r2SCAN+rVV10 gives Nb3Mo18Tc4S47(0001) (P31m) a specific surface energy of 0.20 J m-2.